Simulation summary

Crystal	Case	Theory	Remark	E(adsorbed products) − E(separated reactants) [eV]
bare Cu(111)	reaction RuCp2 → C10H9Ru* + H* (by C-H scission; RuCp2 = bis(cyclopentadienyl)ruthenium) at a full inhibitor layer of ethanol (bound by EtOH → C2H5O* + ½ H2; 4.7 per nm²), less one molecule per cell,, 1.48 nm² cell	rev-vdW-DF2//r²SCAN+rVV10	not checked against measurements; the inhibitors move aside, over an unknown barrier	0.32